We ran MACE-MPA-0 (machine-learned potential) on the (11-20) surface of hexagonal perovskite RbCoCl3 in P63/mmc (13.8 Å film) and found that its surface energy is 0.18 J/m². We ran LDA on a (0001)-oriented surface of eta-TiNi$_{3}$ in P6$_{3}$/mmc (film thickness 10.3 Å) (remark: doubtful: it includes the strain energy of another functional's geometry) and found that its surface energy is 2.68 J/m². When a (110)-oriented surface of Sr$_{2}$AgBi in Fm$\bar{3}$m (film thickness 8.4 Å) is calculated with r2SCAN+D4, the surface energy is 0.59 J/m². When the (100) surface of LaMn2SiN in Cmcm (3.8 Å film) is calculated with r2SCAN+SOC (remark: not the ground state; doubtful: it includes the strain energy of another functional's geometry), the surface energy is 1.55 J/m². When a (100)-oriented surface of Pt$_{4}$CuGa in C2/m (film thickness 22.0 Å) is calculated with vdW-DF2 (remark: doubtful: it includes the strain energy of another functional's geometry), the surface energy is 1.17 J/m². We ran GGA-PBEsol on the (11-20) surface of Rh3Cu in R-3m (8.0 Å film) and found that its surface energy is 2.65 J/m². When the (001) surface of CaLa4N4 in I4/m (7.9 Å film) is calculated with AM05 (remark: doubtful: it includes the strain energy of another functional's geometry), the surface energy is 0.76 J/m². We ran r²SCAN on a (001)-oriented surface of dinickel boride in Pnma (film thickness 9.3 Å) and found that its surface energy is 2.32 J/m². We ran PET-OMat-S (machine-learned potential) on a (11$\bar{2}$0)-oriented surface of YPt$_{2}$Ge in P6$_{3}$/mmc (film thickness 10.8 Å) and found that its surface energy is 1.17 J/m². When a (110)-oriented surface of Ni$_{5}$Ga$_{4}$Al in P4/mmm (film thickness 4.1 Å) is calculated with GGA-PBEsol, the surface energy is 1.45 J/m². We ran SOGGA on a (010)-oriented surface of Ca$_{6}$S$_{5}$ in C2/m (film thickness 17.9 Å) and found that its surface energy is 0.98 J/m². When a (100)-oriented surface of Ti$_{4}$TaN$_{4}$ in I4/m (film thickness 10.0 Å) is calculated with HSE06 (remark: doubtful: it includes the strain energy of another functional's geometry), the surface energy is 2.43 J/m². When a (10$\bar{1}$0)-oriented surface of CaMgAl in P$\bar{6}$2m (film thickness 6.8 Å) is calculated with r²SCAN, the surface energy is 0.95 J/m². We ran GGA-PBEsol on a (001)-oriented surface of Co$_{4}$Ni in Immm (film thickness 12.2 Å) and found that its surface energy is 2.96 J/m². When a (100)-oriented surface of HfSnSe$_{2}$Te$_{2}$ in C2/m (film thickness 18.6 Å) is calculated with HSE06 (remark: doubtful: it includes the strain energy of another functional's geometry), the surface energy is -0.02 J/m². When a (001)-oriented surface of CoNi$_{4}$ in I4/m (film thickness 3.5 Å) is calculated with PBEsol+SOC (remark: doubtful: it includes the strain energy of another functional's geometry), the surface energy is 2.64 J/m².